| Compound | Case | Functional | Remark | Result |
|---|---|---|---|---|
| otherwise H-terminated Si(111) | reaction SiH2Cl2(g) → SiH2Cl* + Cl* (dissociative adsorption) at two neighbouring top atoms (bare Si and bare Si), slab model with a 1.15 nm² lateral cell | HSE06-D3(BJ)//r2SCAN+rVV10 | not checked against measurements | adsorption energy before reaction (negative if bound) -0.49 eV; reaction energy (from the separated reactants to the product) -2.75 eV |
| non-crystalline SiO<sub>2</sub> bearing 4.1 fluorine atoms per nm² | etch step (*O)SiF3 + ClF3(g) → *OClF2 + SiF4(g) (ClF3 breaking the last Si-O back bond; once the site has reacted with 1 HF), at the Si atom initially coordinated to three F at 1.56, 1.57 and 1.57 Å and one O at 1.61 Å, breaking the 1.61 Å bond, 1.45 nm² supercell | r2SCAN+rVV10 | not checked against measurements; one patch of a glass that a learned potential made; one site of one small amorphous model; the surface is metastable, as it has a lower form | adsorption energy before reaction (negative if bound) -0.29 eV; reaction energy (from the separated reactants to the separated products, at the best site found) -0.69 eV |